Computed values

Ti4Mg2CN (P-3m1, no. 164)
functional: r²SCAN
unscreened Drude plasma frequency ħω_p: 3.42 eV
lowest bare plasma energy over all polarisations: 2.15 eV
lowest volume plasmon energy E_p: 14.59 eV
negative of the ratio of the real to the imaginary part of the permittivity at 633 nm: 0.04
percentage of solar radiation absorbed by an opaque slab: 48 %
visible light transmission (VLT) through a 10 nm film: 34 %

Ru6YP4 (P-6m2, no. 187)
functional: r²SCAN
unscreened Drude plasma frequency ħω_p: 3.13 eV
lowest bare plasma energy over all polarisations: 2.36 eV
lowest volume plasmon energy E_p: 22.33 eV
percentage of solar radiation absorbed by an opaque slab: 46 %
visible light transmission (VLT) through a 10 nm film: 22 %
width of the hyperbolic region: 0.00 eV

Rh6BaAs4 (P-6m2, no. 187)
functional: r²SCAN
unscreened Drude plasma frequency ħω_p: 3.14 eV
lowest bare plasma energy over all polarisations: 3.09 eV
lowest volume plasmon energy E_p: 23.17 eV
percentage of solar radiation absorbed by an opaque slab: 46 %
visible light transmission (VLT) through a 10 nm film: 19 %
width of the hyperbolic region: 0.00 eV

Mo2Sc2Ge2C (C2/m, no. 12)
functional: r²SCAN
unscreened Drude plasma frequency ħω_p: 2.61 eV
lowest bare plasma energy over all polarisations: 2.34 eV
lowest volume plasmon energy E_p: 18.48 eV
percentage of solar radiation absorbed by an opaque slab: 48 %
visible light transmission (VLT) through a 10 nm film: 21 %
width of the hyperbolic region: 0.00 eV

TiZr2 (Pnma, no. 62)
functional: r²SCAN
unscreened Drude plasma frequency ħω_p: 2.32 eV
lowest bare plasma energy over all polarisations: 2.05 eV
lowest volume plasmon energy E_p: 16.02 eV
negative of the ratio of the real to the imaginary part of the permittivity at 633 nm: 0.18
percentage of solar radiation absorbed by an opaque slab: 36 %
visible light transmission (VLT) through a 10 nm film: 17 %

Sr3Ag4Zn4 (Immm)
functional: r²SCAN
unscreened Drude plasma frequency ħω_p: 4.51 eV
lowest bare plasma energy over all polarisations: 4.26 eV
lowest volume plasmon energy E_p: 8.54 eV
negative of the ratio of the real to the imaginary part of the permittivity at 633 nm: 1.6
percentage of solar radiation absorbed by an opaque slab: 23 %
visible light transmission (VLT) through a 10 nm film: 41 %

Pd9Si2Sb (P4/mmm, no. 123)
functional: r²SCAN
unscreened Drude plasma frequency ħω_p: 3.03 eV
lowest bare plasma energy over all polarisations: 2.70 eV
lowest volume plasmon energy E_p: 14.47 eV
negative of the ratio of the real to the imaginary part of the permittivity at 633 nm: 0.08
percentage of solar radiation absorbed by an opaque slab: 38 %
visible light transmission (VLT) through a 10 nm film: 13 %

SnGa3Nb12 (Pmmm, no. 47)
functional: r²SCAN
unscreened Drude plasma frequency ħω_p: 3.16 eV
lowest bare plasma energy over all polarisations: 3.10 eV
lowest volume plasmon energy E_p: 19.27 eV
percentage of solar radiation absorbed by an opaque slab: 37 %
visible light transmission (VLT) through a 10 nm film: 18 %
width of the hyperbolic region: 0.00 eV

BaLa3Se4 (P63/mmc)
functional: r2SCAN+rVV10
unscreened Drude plasma frequency ħω_p: 3.55 eV
lowest bare plasma energy over all polarisations: 2.79 eV
lowest volume plasmon energy E_p: 11.55 eV
percentage of solar radiation absorbed by an opaque slab: 53 %
visible light transmission (VLT) through a 10 nm film: 75 %
width of the hyperbolic region: 0.00 eV

YPdGa5 (P4/mmm)
functional: r²SCAN
unscreened Drude plasma frequency ħω_p: 6.15 eV
lowest bare plasma energy over all polarisations: 4.42 eV
lowest volume plasmon energy E_p: 14.09 eV
negative of the ratio of the real to the imaginary part of the permittivity at 633 nm: 0.02
percentage of solar radiation absorbed by an opaque slab: 33 %
visible light transmission (VLT) through a 10 nm film: 15 %

Ag4Sc3Ge4 (Immm, no. 71)
functional: r²SCAN
unscreened Drude plasma frequency ħω_p: 2.88 eV
lowest bare plasma energy over all polarisations: 2.01 eV
lowest volume plasmon energy E_p: 14.38 eV
percentage of solar radiation absorbed by an opaque slab: 48 %
visible light transmission (VLT) through a 10 nm film: 20 %
width of the hyperbolic region: 0.00 eV

Ag5MgY2 (I4/mmm, no. 139)
functional: r²SCAN
unscreened Drude plasma frequency ħω_p: 4.64 eV
lowest bare plasma energy over all polarisations: 4.20 eV
lowest volume plasmon energy E_p: 9.73 eV
negative of the ratio of the real to the imaginary part of the permittivity at 633 nm: 0.55
percentage of solar radiation absorbed by an opaque slab: 35 %
visible light transmission (VLT) through a 10 nm film: 38 %

Ir4TbB4 (P42/n, no. 86)
functional: r²SCAN
unscreened Drude plasma frequency ħω_p: 2.48 eV
lowest bare plasma energy over all polarisations: 1.70 eV
lowest volume plasmon energy E_p: 21.65 eV
percentage of solar radiation absorbed by an opaque slab: 51 %
visible light transmission (VLT) through a 10 nm film: 23 %
width of the hyperbolic region: 0.00 eV

Sc2AgAu4Al (R-3m)
functional: r²SCAN
unscreened Drude plasma frequency ħω_p: 5.24 eV
lowest bare plasma energy over all polarisations: 5.10 eV
lowest volume plasmon energy E_p: 11.48 eV
negative of the ratio of the real to the imaginary part of the permittivity at 633 nm: 1.3
percentage of solar radiation absorbed by an opaque slab: 31 %
visible light transmission (VLT) through a 10 nm film: 47 %

Pt6RhZr (P4/mmm, no. 123)
functional: r²SCAN
unscreened Drude plasma frequency ħω_p: 4.53 eV
lowest bare plasma energy over all polarisations: 4.28 eV
percentage of solar radiation absorbed by an opaque slab: 35 %
visible light transmission (VLT) through a 10 nm film: 12 %
width of the hyperbolic region: 0.00 eV
⟨ε_2^inter⟩ (800–2500 nm): 52

ScCo4Cu (F-43m)
functional: r²SCAN
unscreened Drude plasma frequency ħω_p: 4.44 eV
lowest volume plasmon energy E_p: 11.07 eV
negative of the ratio of the real to the imaginary part of the permittivity at 633 nm: 0.56
percentage of solar radiation absorbed by an opaque slab: 35 %
visible light transmission (VLT) through a 10 nm film: 24 %
⟨ε_2^inter⟩ (800–2500 nm): 51